DFT results

Within DFT-r2SCAN, GeSn3O8 (C2/m) is found to have a θD^el of 586.8 K.